First-principles data

W0.949Sn0.051S2 in R3m, random alloy / r2SCAN+rVV10 / mean nearest neighbour distances (W–S) 2.41 Å / mean nearest neighbour distances (Sn–S) 2.55 Å